Computed values

| crystal | case | method | remark | result |
|---|---|---|---|---|
| aq. reaction producing GeH3(OH) + GeCl(OH)2(GeH3) from HCl + Ge(OH)2(GeH3)(OGeH3) | un-ionized molecules at 1 M in pure water, without explicit solvation | LC-ωPBE-D3(BJ)/SMD//B3LYP-D4 | checked against only a few measurements | reaction free energy at 25 °C -35.7 kJ/mol |
| aq. reaction producing Si(OH)(CH3)2(OOH) + SiH3(OH) from Si(OH)(CH3)2(OSiH3) + H2O2 | un-ionized molecules at 1 M in pure water, without explicit solvation | DLPNO-CCSD(T)/CBS//B3LYP-D4 plus ωB97M-V/SMD solvation | checked against only a few measurements | reaction free energy at 25 °C 23.7 kJ/mol |
| aq. reaction producing GeH3(OH) + Ge(OH)2(OGeH3)2 from H2O + Ge(OH)(OGeH3)3 | un-ionized molecules at 1 M in pure water, without explicit solvation | ωB97M-V/SMD//B3LYP-D4 | checked against only a few measurements | reaction free energy at 25 °C -2.0 kJ/mol; reaction energy (electronic, no ZPE or thermal corrections) 16.3 kJ/mol |
| aq. reaction producing P(O)(OH)2(OGeF3) + Si(OH)4 from H3PO4 + Si(OH)3(OGeF3) | un-ionized molecules at 1 M in pure water, without explicit solvation | ωB97M-V/C-PCM//B3LYP-D4 | checked against only a few measurements | reaction free energy at 25 °C 21.7 kJ/mol |
| aqueous reaction HF + H4F2N2Si2 (SMILES F[Si]1(F)N[SiH2]N1) → SiF3(NHSiH2NH2) | un-ionized molecules at 1 M in pure water, without explicit solvation | ωB97M-V/SMD//B3LYP-D4 | checked against only a few measurements; the continuum hydrates HF too weakly | reaction free energy at 25 °C -123.0 kJ/mol; reaction energy (electronic, no ZPE or thermal corrections) -158.9 kJ/mol |
| aqueous reaction S(O)2(OH)(OOH) + H16OSi10 (SMILES O[Si]12[SiH2][SiH]3[SiH2][SiH]([SiH2][SiH]([SiH2]3)[SiH2]1)[SiH2]2) → H2SO4 + H16O2Si10 (SMILES O[Si]12O[SiH2][SiH]3[SiH2][SiH]([SiH2][SiH]([SiH2]3)[SiH2]1)[SiH2]2) | un-ionized molecules at 1 M in pure water, without explicit solvation | ωB97M-V/C-PCM//B3LYP-D4 | checked against only a few measurements | reaction free energy at 25 °C -522.8 kJ/mol |
| aq. reaction producing H2SO4 + Ge(OH)(GeH3)3 from S(O)2(OH)(OOH) + GeH(GeH3)3 | un-ionized molecules at 1 M in pure water, without explicit solvation | ωB97M-V/SMD//B3LYP-D4 | checked against only a few measurements | reaction free energy at 25 °C -370.5 kJ/mol; reaction energy (electronic, no ZPE or thermal corrections) -375.1 kJ/mol |
| the aqueous reaction SiH2(NH2)(SiH3) + H2O2 → SiH2(NH2)(OSiH3) + H2O | undissociated molecules at 1 mol/L in pure water, no explicit solvent | LC-ωPBE-D3(BJ)/SMD//B3LYP-D4 | checked against only a few measurements | reaction free energy at 25 °C -522.8 kJ/mol |